At the HSE level, Ag on a lattice site in diamond (C) (charge -1, spin 1, about C3v symmetry, nucleus: C with 4 C at 1.54 to 1.57 Å, 2.93 Å from the atom with the most spin, mean of 6 alike) shows a smallest-magnitude principal value of the ¹³C hyperfine tensor of 3.43 MHz, an intermediate-magnitude principal value of the ¹³C hyperfine tensor of 3.64 MHz, a largest-magnitude principal component of the carbon-13 HFC tensor of 5.41 MHz and a core spin-polarisation contribution to the ¹³C Fermi contact term of -0.46 MHz.